Calculated properties

skutterudite Sn3Co2Se3 was studied in r²SCAN shifted to the HSE06 gap, where its calculated onset above band gap equals 0.30 eV, its onset of direct absorption at 10 per μm equals 1.78 eV, its direct absorption at 589 nm equals 32 per μm and its efficiency of an ideal solar cell 0.5 μm thick by direct absorption equals 23.0 %.

RhLiCsF6 (P312) was studied in r²SCAN shifted to the HSE06 gap, where its calculated onset above band gap equals 0.03 eV, its onset of direct absorption at 10 per μm equals 5.17 eV, its direct absorption at 589 nm equals 0.00 per μm and its efficiency of an ideal solar cell 0.5 μm thick by direct absorption equals 5.0 %.

InBiSe3 (R3m) was studied in r²SCAN+rVV10 shifted to the HSE06 gap, where its calculated onset above band gap equals 0.24 eV, its onset of direct absorption at 10 per μm equals 2.14 eV, its direct absorption at 589 nm equals 7.3 per μm and its efficiency of an ideal solar cell 0.5 μm thick by direct absorption equals 26.1 %.

Within r²SCAN+rVV10 shifted to the HSE06 gap, Bi3LaS6 (P21/m) is found to have a calculated onset above band gap of 0.19 eV, an onset of direct absorption at 10 per μm of 2.76 eV, a direct absorption at 589 nm of 0.22 per μm and an efficiency of an ideal solar cell 0.5 μm thick by direct absorption of 16.3 %.

UFeI6 (C2/m) was studied in r²SCAN+U+rVV10 shifted to the HSE06 gap, where its calculated onset above band gap equals 0.16 eV, its onset of direct absorption at 10 per μm equals 3.83 eV, its direct absorption at 589 nm equals 0.00 per μm and its efficiency of an ideal solar cell 0.5 μm thick by direct absorption equals 5.9 %.

C16H14Ag4I5N (Pc) was studied in r²SCAN+rVV10 shifted to the HSE06 gap, where its calculated onset above band gap equals 0.29 eV, its onset of direct absorption at 10 per μm equals 3.89 eV, its direct absorption at 589 nm equals 0.28 per μm and its efficiency of an ideal solar cell 0.5 μm thick by direct absorption equals 13.9 %.

Within r²SCAN+rVV10 shifted to the HSE06 gap, Zr2NaK3Te6 (C2/m) is found to have a calculated onset above band gap of 0.34 eV, an onset of direct absorption at 10 per μm of 1.95 eV, a direct absorption at 589 nm of 37 per μm and an efficiency of an ideal solar cell 0.5 μm thick by direct absorption of 20.4 %.

Within r²SCAN+U shifted to the HSE06 gap, V2Ga2O7 (C2/c) is found to have a calculated onset above band gap of 0.06 eV, an onset of direct absorption at 10 per μm of 2.50 eV, a direct absorption at 589 nm of 0.00 per μm and an efficiency of an ideal solar cell 0.5 μm thick by direct absorption of 12.8 %.